formula, symmetry, case, functional, remark, result, experiment
β-W, -, "substitutional arsenic impurity (AsW) (14-fold site), 1 out of 32", DFT-HSE06, -, average DOS within approximately ±0.4 eV of the Fermi level 0.331 states/eV per atom, -
MnPt3O6, Cmmm, -, DFT-PBEsol, "not the ground state; doubtful: the moment doesn't fit the electron count, so bands are partly filled on this k-mesh", average DOS within approximately ±0.4 eV of the Fermi level 0.250 states/eV per atom; spin polarisation in the vicinity of the Fermi level 2.22 %; largest local magnetic moment (spin contribution) 4.192 μ_B, -
Pd8AuSn6, R-3, "neutral native palladium interstitial (Pd_i), simulation box of 30 atoms", DFT-HSE06, -, average DOS within approximately ±0.4 eV of the Fermi level 0.307 states/eV per atom, -
Fe3O4, Amm2, -, SOGGA, -, average DOS within approximately ±0.4 eV of the Fermi level 0.620 states/eV per atom; largest local magnetic moment (spin contribution) 3.602 μ_B, "Fe3O4 (Fd-3m): ordered moment 3.82 μB (single crystal, for Fe, 298 K, A (tetrahedral) site, 1.2% Ti, room temperature uncertain)"
YCu3O4, Pm-3n, "neutral vacancy on the oxygen sublattice (VO), simulation box of 32 atoms", DFT-PBEsol, "doubtful: the average over energy may be far from the value at the Fermi level itself, and can even change the other way", average DOS within approximately ±0.4 eV of the Fermi level 0.374 states/eV per atom, -
C15 TiCo2, Fd-3m, "Ba substituting for Ti, 1 in 8", optB86b-vdW, -, average DOS within approximately ±0.4 eV of the Fermi level 1.372 states/eV per atom, -
HfTa3Si2, Fmm2, "neutral vacancy on the tantalum sublattice (VTa) (next to 3 Hf, 4 Si and 8 Ta), simulation box of 36 atoms", r2SCAN+SOC, -, average DOS within approximately ±0.4 eV of the Fermi level 0.504 states/eV per atom, -
ordered W0.75Mo0.25Ge0.5Si1.5, C2/m, -, r2SCAN+SOC, -, average DOS within approximately ±0.4 eV of the Fermi level 0.122 states/eV per atom, -
BaMg2Ga6, Immm, "In substituting for Ga (3-fold site), 1 in 24", GAM, -, average DOS within approximately ±0.4 eV of the Fermi level 0.358 states/eV per atom, -
Sr2Pt3NiAl4, P-4m2, -, DFT-PBEsol, -, average DOS within approximately ±0.4 eV of the Fermi level 0.536 states/eV per atom, -
Ti2Zr2MoC5, R3m, -, r2SCAN+SOC, -, average DOS within approximately ±0.4 eV of the Fermi level 0.243 states/eV per atom, -
V4N3, I4/mmm, "iron replacing vanadium (Fe_V) (5-fold site), 1 out of 20", DFT (LDA), -, average DOS within approximately ±0.4 eV of the Fermi level 0.678 states/eV per atom; spin polarisation in the vicinity of the Fermi level -0.31 %; M_tot per cell 3.14 μ_B; largest local magnetic moment (spin contribution) 2.481 μ_B, -
BaAu3Ge, P4/nmm, -, DFT-PBEsol, -, average DOS within approximately ±0.4 eV of the Fermi level 0.378 states/eV per atom, -
Ag4GeSb3Te8, R-3m, "bromine replacing tellurium (BrTe) (next to 3 Ag and 3 Sb), 1 out of 16", MS-PBEl, -, average DOS within approximately ±0.4 eV of the Fermi level 0.289 states/eV per atom, -
SrNi3Si2, P63/mmc, "neutral Si vacancy, 36-atom cell", DFT-HSE06, -, average DOS within approximately ±0.4 eV of the Fermi level 0.362 states/eV per atom, -
Sc2Cu2Si3, P21/m, -, DFT-PBEsol, -, average DOS within approximately ±0.4 eV of the Fermi level 0.290 states/eV per atom, -
Hf2Au2In, P42/mnm, "lead replacing indium (PbIn), 1 out of 8", r2SCAN+SOC, -, average DOS within approximately ±0.4 eV of the Fermi level 0.513 states/eV per atom, -
Ba8Rh3Ag, R-3m, -, HSE12, -, average DOS within approximately ±0.4 eV of the Fermi level 0.509 states/eV per atom, -
ScGe2, C2/c, "zirconium replacing scandium (ZrSc), 1 out of 10", DFT-HSE06, -, average DOS within approximately ±0.4 eV of the Fermi level 0.305 states/eV per atom, -
Ti4Co3, R-3, "hafnium replacing titanium (HfTi) (next to 7 Co and 7 Ti), 1 out of 16", DFT-r2SCAN, -, average DOS within approximately ±0.4 eV of the Fermi level 0.778 states/eV per atom; spin polarisation in the vicinity of the Fermi level 37.44 %; M_tot per cell 15 μ_B; largest local magnetic moment (spin contribution) 1.346 μ_B, -
Y6As5S, C2/m, "neutral S interstitial, 36-atom cell", r2SCAN+rVV10, -, average DOS within approximately ±0.4 eV of the Fermi level 0.128 states/eV per atom, -
Sn3Ge2Si, Pmm2, "phosphorus replacing silicon (PSi) (site 1 of 2), 1 out of 4", DFT-r2SCAN, -, average DOS within approximately ±0.4 eV of the Fermi level 0.114 states/eV per atom, -
ordered Hf0.5Zr0.5Re2, P63mc, -, DFT (LDA), -, average DOS within approximately ±0.4 eV of the Fermi level 0.921 states/eV per atom, -
GdPtAl4Ge2, C2/m, -, DFT-r2SCAN, -, average DOS within approximately ±0.4 eV of the Fermi level 0.190 states/eV per atom; spin polarisation in the vicinity of the Fermi level 8.53 %; largest local magnetic moment (spin contribution) 7.093 μ_B, -
MgCuIn4, I4/mcm, "silver replacing copper (AgCu), 1 out of 4", DFT-HSE06, doubtful, average DOS within approximately ±0.4 eV of the Fermi level 0.256 states/eV per atom, -
Ru8GeSi7, P4/mmm, "Sb substituting for Si (site 5 of 5), 14.3% Sb", DFT (LDA), -, average DOS within approximately ±0.4 eV of the Fermi level 0.280 states/eV per atom, -
MgLa2Zn4Si3, P-4m2, "Ni substituting for Zn (site 3 of 3), 12.5% Ni", DFT-HSE06, doubtful, average DOS within approximately ±0.4 eV of the Fermi level 0.188 states/eV per atom, -
SrIrZnO5, C2/c, "gallium replacing zinc (GaZn), 1 out of 4", DFT-PBEsol, doubtful, average DOS within approximately ±0.4 eV of the Fermi level 0.500 states/eV per atom; spin polarisation in the vicinity of the Fermi level -4.97 %; M_tot per cell 0.882 μ_B; largest local magnetic moment (spin contribution) 0.825 μ_B, -
IrGa2O6, Pnnm, -, DFT-HSE06, -, average DOS within approximately ±0.4 eV of the Fermi level 0.158 states/eV per atom, -
Ba2Sr6Au, Fm-3m, -, mBEEF, -, average DOS within approximately ±0.4 eV of the Fermi level 1.107 states/eV per atom, -
Ag2TcBr6, -, "Mg substituting for Ag in a sheet, 1 in 8", MS-B86bl, -, average DOS within approximately ±0.4 eV of the Fermi level 0.821 states/eV per atom, -
MgLaAu4Zn2, R-3m, "neutral vacancy on the lanthanum sublattice (VLa), simulation box of 32 atoms", DFT-r2SCAN, -, average DOS within approximately ±0.4 eV of the Fermi level 0.386 states/eV per atom, -